Calculated properties

r2SCAN predicts that HgAg₂SiSe₂Te₂ (space group C2) has a length of lattice vector a of 13.59 angstrom, a b-axis lattice constant of 6.103 angstrom and a cell parameter along the c axis of 6.066 angstrom.
r2SCAN gives ordered Cd₀.₇₅Zn₀.₂₅S (space group Cc) a length of lattice vector a of 14.10 angstrom, a b-axis lattice constant of 8.142 angstrom and a cell parameter along the c axis of 7.025 angstrom.
r2SCAN predicts that a hafnium-for-bismuth substitution (Hf_Bi) in BiSn₂LiSe₄ (space group P2/m) (substitution level 1/4) has a length of lattice vector a of 7.192 angstrom, a b-axis lattice constant of 4.217 angstrom, a cell parameter along the c axis of 7.261 angstrom, an average distance from the dopant site to its 6 nearest neighbors of 2.712 angstrom and a relative change in volume per atom of 0.452 %.
r2SCAN gives an antimony-for-phosphorus substitution (Sb_P) in AgSrP (space group P6₃/mmc) (substitution level 1/8) a length of lattice vector a of 4.455 angstrom, a cell parameter along the c axis of 8.376 angstrom, an average distance from the dopant site to its 3 nearest neighbors of 2.724 angstrom and a relative change in volume per atom of 2.921 %.
r2SCAN gives a tungsten-for-molybdenum substitution (W_Mo) in Ir3Ge7-type Mo₃Sb₇ (8.33% W substitution) a length of lattice vector a of 9.620 angstrom, an average distance from the dopant site to its 9 nearest neighbors of 2.848 angstrom and a relative change in volume per atom of -0.004 %.
r2SCAN gives a tin-for-niobium substitution (Sn_Nb) in Au₂Nb (space group P6/mmm) (substitution level 1/9) a length of lattice vector a of 4.689 angstrom, a cell parameter along the c axis of 2.756 angstrom, an average distance from the dopant site to its 14 nearest neighbors of 3.030 angstrom and a relative change in volume per atom of 1.663 %.
r2SCAN predicts that IrTaSr (space group P4/nmm) has a length of lattice vector a of 4.522 angstrom, a cell parameter along the c axis of 7.542 angstrom, a ρ of 9.921 g cm⁻³, a mean nearest-neighbour (NN) spacing of 2.878 angstrom and a separation of the closest pair of atoms of 2.573 angstrom.
r2SCAN gives a copper-for-cobalt substitution (Cu_Co) (site 3 of 4) in Co₉MoTa₂ (space group P4/mmm) (substitution level 1/36) a length of lattice vector a of 3.597 angstrom, a cell parameter along the c axis of 10.71 angstrom, an average distance from the dopant site to its 12 nearest neighbors of 2.570 angstrom and a relative change in volume per atom of 0.298 %.
PBEsol gives AlCo₂Mn (space group Fm3̄m) a length of lattice vector a of 5.624 angstrom, a ρ of 7.460 g cm⁻³, a mean nearest-neighbour (NN) spacing of 2.435 angstrom and an average distance between Co and its 8 nearest neighbours of 2.435 angstrom. Measurements on it find a = 5.756 Å (L2_1).
r2SCAN gives a silver-for-ruthenium substitution (Ag_Ru) in Al₄CuRu (space group I4/mmm) (substitution level 1/4) a length of lattice vector a of 6.037 angstrom, a cell parameter along the c axis of 5.493 angstrom, an average distance from the dopant site to its 10 nearest neighbors of 2.619 angstrom and a relative change in volume per atom of 1.725 %.
r2SCAN gives MgCd7Se6Te2 (space group C2) a length of lattice vector a of 13.89 angstrom, a b-axis lattice constant of 6.215 angstrom and a cell parameter along the c axis of 12.41 angstrom.
r2SCAN predicts that As substituting for S (5-fold site) in Y2OS2 (space group P21/c) (1 in 16) has a length of lattice vector a of 8.358 angstrom, a b-axis lattice constant of 6.930 angstrom, a cell parameter along the c axis of 6.819 angstrom, an average distance from the dopant site to its 5 nearest neighbors of 2.896 angstrom and a relative change in volume per atom of 0.915 %.